First-principles data

At the hybrid DFT (HSE06) level, monoclinic C6H18Cl4P2Re [P21/c] shows a calculated least direct gap of 3.11 eV.
At the DFT (r2SCAN) level, orthorhombic MoNi2Pd5 [Pbam] shows an interband ε2 (3 eV) of 15 and an interband ε2 (5 eV) of 5.5.
At the DFT (r2SCAN) level, hexagonal Sc3Ru3As2P [P-62m] shows a field gradient Vzz (P) of -1.22 ×10²¹ V/m² and a field gradient's asymmetry (P) of 0.00.
According to r²SCAN+rVV10 shifted to the HSE06 gap, triclinic C10H13NaO9 [P-1] has a refractive index at 589 nm (at 50° from a) of 1.49, a refractive index at 589 nm (at 36° from b) of 1.64 and a refractive index at 589 nm (at 31° from c) of 1.70.
At the r²SCAN shifted to the HSE06 gap level, triclinic Li4P2O7 [P-1] shows a refractive index at 589 nm (at 43° from b) of 1.53, a refractive index at 589 nm (at 42° from a) of 1.54 and a refractive index at 589 nm (at 43° from c) of 1.55.
At the hybrid DFT (HSE06) level, rhombohedral Zr2Ru3Bi2 [R3m] shows a calculated band gap of 0.64 eV.
According to r²SCAN+rVV10, monoclinic BaAu2BiP [P21/m] has a permittivity at 633 nm (ε1) of 9.7 and a permittivity at 633 nm (ε2) of 15.
At the DFT (r2SCAN) level, tetragonal Ti4Sn2C [I4/mmm] shows a reflectance (450 nm) of 48 %, a reflectance (550 nm) of 44 %, a reflectance (633 nm) of 45 % and a reflectance (650 nm) of 45 %.
According to DFT (r2SCAN), orthorhombic PdCu2Zn8 [Imm2] has a states at the Fermi level of 0.26 per eV per atom.
According to DFT (r2SCAN), monoclinic Rh3Sn2Sb2 [P21/c] has a states at the Fermi level of 0.44 per eV per atom.
According to DFT (r2SCAN), tetragonal YNi4Pd8 [I4/mmm] has a density of 10.2 g/cm³.
According to hybrid DFT (HSE06), tetragonal K4SiSe4 [P42/nmc] has a calculated least direct gap of 3.25 eV and a calculated band gap with spin-orbit coupling of 3.22 eV.
According to r²SCAN+rVV10, trigonal LiPuSnCl6 [P-31c] has a site moments (Pu) of 4.71 μB.
According to DFT (r2SCAN), monoclinic BaPbBe2F8 [C2/m] has a nearest neighbours (Be–F) of 1.55 Å, a nearest neighbours (Pb–F) of 2.49 Å and a nearest neighbours (Ba–F) of 2.64 Å.
According to DFT (r2SCAN), hexagonal MgMnAl9 [P63/mmc] has a mean spins with what they induce (Mn) of 1.92 μB.
According to DFT (r2SCAN), monoclinic Sc4SnAsTe2 [P2/m] has a states at the Fermi level of 0.34 per eV per atom.